First-principles data

compound	symmetry	case	functional	surface formation energy [J/m^2]
Al1 N1 Zr2	No. 166	(11$\bar{2}$0) surface plane, 4.8 Å film	PET-OMAD-S (machine-learned potential)	2.02